First-principles data

GGA-PBEsol run on Fe4Pt in No. 87, (110) facet, 4.6 Å thick film finished: net magnetization = 2.39 μ_B/atom